* WHBr(ads) on W(110): r²SCAN+rVV10//rev-vdW-DF2 (remark: the same calculation in rev-vdW-DF2 missed its lab check) formation energy (against W(s) and HBr(g)) -1.85 eV
* star-C4 adsorbed on Si-terminated CoSi2(111), star-C4: three bare carbon atoms around a fourth: RPBE//rev-vdW-DF2 (remark: the same calculation in rev-vdW-DF2 missed its lab check) formation energy (against CH4(g) and H2(g)) 10.18 eV
* O interstitial defect in a low-density amorphous InGaZnO4 network (5.24 g cm⁻³), at a site where it rests at charge 0 as a peroxide ion, with O bonded to Ga at 1.99 Å, In at 2.21 Å, and O bonded to Zn at 2.07 Å, In at 2.25 Å, Zn at 2.29 Å, Fermi level at the conduction band minimum, against ½O2: HSE06 (remark: a learned potential made the glass; not checked against measurements, and a related check on crystals missed; a single hole may be bound too weakly; one site in one model; a lower form of another sort isn't counted) formation energy (charge -1) 0.48 eV
* Mo(NH)(CO)4 adsorbed on Mo/N-terminated β-Mo2N(001): RPBE//rev-vdW-DF2 (remark: the same calculation in rev-vdW-DF2 missed its lab check; some starts fell apart, so it may be short-lived) formation energy (against Mo(s), CH4(g), H2O(g), NH3(g) and H2(g)) 6.78 eV